Simulation summary

compound, symmetry, system, functional, remark, result
Ca₃VN₃, Cmcm, -, HISS, -, computed width of the largest electronic gap close to E_F 2.373 eV; computed HOMO-LUMO gap 2.373 eV
Cu₂GeTe₃, Cm, -, r2SCAN, -, density of states within about 0.4 eV of the Fermi energy 0.198 states/eV per atom
Ti₂PtGe₂, P4/mbm, -, r2SCAN+SOC, -, average volume per atom 16 Å³/atom
Zr2TaFe, P4mm, "(110) surface, 6.6 Å film", r2SCAN, -, density of states within about 0.2 eV of the Fermi energy 0.846 states/eV per atom; electron spin polarization in an energy window around E_F -20.67 %; highest spin magnetic moment among all atomic sites 2.120 μ_B
PdPt₂F₉, P321, -, r2SCAN, doubtful: it includes the strain energy of another functional's geometry, formation energy per atom -1.3 eV per atom
Fr₄IrO₄, C2/m, "neutral Ir vacancy (V_Ir), cell size N_atoms = 36", r2SCAN, not the ground state, computed HOMO-LUMO gap 0.000 eV
ScAlGe (100), Cmcm, thickness t = 9.8 Å, r2SCAN+rVV10, doubtful: it includes the strain energy of another functional's geometry, surface energy 1.5 J/m2
Sr3VSi2O8, P-3m1, "neutral V-on-Si antisite, 42-atom cell, from the pure elements", r2SCAN, "doubtful: the run may have ended in a false, metastable or unconverged electronic or spin state", E_f 2.1 eV
Be2SeTe, I-42d, "(110) surface, 11.4 Å film", HSE06, -, electron affinity (EA) 3.4 eV
Nb3In, Pm-3n, "Li substituting for In, 1 in 8", r2SCAN, -, substitution energy 1.9 eV
Ti₄VGa₃, I4/mmm, "Cd at the Ga position (Cd_Ga) (8-fold site), 1/12 substitution", HSE06, doubtful: it includes the strain energy of another functional's geometry, substitution energy 1.9 eV
RuIrO₄, Cmmm, "neutral interstitial O (Oᵢ), cell size N_atoms = 24", r2SCAN, -, density of states within about 0.4 eV of the Fermi energy 0.495 states/eV per atom
MgY₂ (001), Cmcm, thickness t = 8.1 Å, SG4, doubtful: it includes the strain energy of another functional's geometry, surface energy 1.1 J/m2
RuRh4Al5, P4/mmm, "(110) surface, 4.2 Å film", BEEF-vdW, -, density of states within about 0.2 eV of the Fermi energy 0.669 states/eV per atom
BaAg₂Sb₂ (110), P4/nmm, thickness t = 7.2 Å, HSE06, -, work function φ 4.2 eV
LaFe₃Ge₂, P6₃/mmc, "neutral N at an interstitial site (Nᵢ), 36 atoms per supercell, pure elements as reference", r2SCAN, -, E_f -0.4 eV